| Compound | Case | Method | Result |
|---|---|---|---|
| second transition state in the aqueous oxidation of the Si-Ge bond of SiH(OH)2-GeH3 (a cluster model of SiGe) by H2O2 with NH3 | 3 further explicit waters, etchant at 1 mol/L, its parts already together, multistep oxidation; at this point: Ge-O forms, Si-Ge breaks, O-O breaks and 2 H transfers | B3LYP-D4/C-PCM | silicon–germanium separation along the bond to the leaving group 2.516 angstrom; imaginary frequency (absolute value) 465 cm-1 |
| fourth transition state for breaking the Si-Ge bond of Si(OH)F2-GeH3 by F⁻ in water, with Si(OH)F2-GeH3 as a cluster model of SiGe | 3 further explicit waters, etchant at 1 mol/L, associative path; at this point: H transfer | B3LYP-D4/C-PCM | silicon–germanium separation along the bond to the leaving group 4.264 angstrom; imaginary frequency (absolute value) 847 cm-1 |
| INT1 for NH3-aided hydrolysis of the Si–Ge bond in SiH2(OH)–GeH3 (SiGe cluster model) in water | 3 further explicit waters, etchant at 1 mol/L, associative path; at this point: adduct | B3LYP-D4/C-PCM | silicon–germanium separation along the bond to the leaving group 2.416 angstrom |
| second transition state of Si-Ge bond rupture in the wet etching of SiGe by aqueous OH⁻ (cluster model Si(GeH3)(OH)2-GeH3) | 4 further explicit waters, etchant at 1 mol/L, associative path; at this point: Si-Ge breaks | B3LYP-D4/C-PCM | silicon–germanium separation along the bond to the leaving group 2.845 angstrom; imaginary frequency (absolute value) 48 cm-1 |
| first intermediate (INT1) of the Si(GeH3)(OH)2-GeH3 + HF2⁻ reaction in water (Si–Ge bond cleavage, cluster model of SiGe) | 2 further explicit waters, etchant at 1 mol/L, associative path; at this point: adduct | B3LYP-D4/C-PCM | silicon–germanium separation along the bond to the leaving group 2.403 angstrom; Si–F distance to the incoming group 1.795 angstrom; angle between the newly bound group and the leaving group at the reaction center 87 degrees |